When a neutral S atom on C's site in H-covered diamond(111) (0.88 nm² cell) is calculated with RPBE//r2SCAN+rVV10 (remark: r2SCAN+rVV10 missed its lab check; a carrier lies partly on the slab's underside; includes a rearrangement of the surface; its electronic state is in doubt), the segregation energy E(L2) − E(L8) is -4.55 eV.